ZnLaSbO in P4/nmm / r²SCAN / B_0: 66 GPa
NbLi2AsO6 in R-3 / WC / CBM effective mass: 0.73 m_e
ordered CdSe0.375Te0.625 in Pm, -1.2% uniaxial strain parallel to [010] / r²SCAN / maximum distance from Te to its first-shell neighbors: 2.846 Å / mean transverse normal strain: 0.411 %
2H-WTe2 in P6_3/mmc / rev-vdW-DF2 / volume: 25 Å³ per atom
VMo2N3 in P-6 / PET-OMat-S (machine-learned potential) / Hill shear modulus: 90.74 GPa / aggregate Young's modulus Y (VRH): 246.6 GPa / elastic constant C11: 397.5 GPa / elastic constant C12: 272.2 GPa / elastic constant C13: 176.9 GPa / elastic constant C33: 583.2 GPa
Al4P2AsSb in Cm, +1.5% uniaxial strain parallel to [010] / GFN1-xTB (tight binding) / strain energy per atom: 1.276 meV/atom / σ_uniaxial (tensile > 0): 1.179 GPa
GeBi2Te4 in R-3m / LDA / CBM effective mass: 0.12 m_e
ZrSSe, 2D sheet / SevenNet-0 (machine-learned potential) (remark: without LO-TO splitting) / ω_max(Γ): 310 cm^-1
SnCa2TeO6 in C2/m, (001) biaxial strain, ε = +0.5% / GGA-PBE (remark: doubtful) / harmonic average of the effective mass of holes over crystal directions: 1.113 m_e
ZnCd2S3 in Imm2, under 1.5 GPa pressure / r2SCAN+D4 / static relative permittivity: 9
Ge3Si7 in R3m, +2% biaxial strain in the (0001) plane / GFN1-xTB (tight binding) / calculated direct gap E_g,dir: 0.876 eV
In2CO in P3m1 / SevenNet-l3i5 (machine-learned potential) / E_form: -0.2 eV/atom